DFT results

lithium hexafluoroferrate(III) (R3, No. 146) / r²SCANh / ΔHf: -3.0 eV atom⁻¹